r2SCAN+U+rVV10 predicts that monoclinic barium calcium manganese chloride BaCa₂MnCl₈ (space group #10) has a computed VBM–CBM gap of 4.67 eV.
r2SCAN gives tetragonal Sc-Ni-Zn compound Sc₄Ni₃Zn (space group #123) a color coordinate L* of 66, a CIELAB a* of 0.00, a b* of -6 and a chroma C* of 6.
r2SCAN+rVV10 predicts that monoclinic cesium lithium neptunium sulfide Cs₂Li₂NpS₄ (space group #12) has an elastic constant C44 of 13.3 GPa, an elastic constant C55 of 19.3 GPa, an elastic constant C66 of 28.9 GPa, an elastic constant C15 of 0.3 GPa, an elastic constant C25 of 0.2 GPa and an elastic constant C35 of 4.4 GPa.
r2SCAN+U predicts that orthorhombic francium zinc chromium fluoride FrZnCrF₆ (space group #74) has a nearest-neighbour bond length d(Cr–F) of 1.90 Å, a nearest-neighbour bond length d(Zn–F) of 1.98 Å and a nearest-neighbour bond length d(Fr–F) of 3.14 Å.